DFT results

At the r2SCAN level, V3Mo2Cr4 [P-3m1] (at 5 GPa) shows a density of states within about 0.2 eV of the Fermi level of 0.523 states/eV per atom. According to N12, Au2In3Sb2 [Fmm2] (at 2 GPa) has a density of states within about 0.2 eV of the Fermi level of 0.409 states/eV per atom.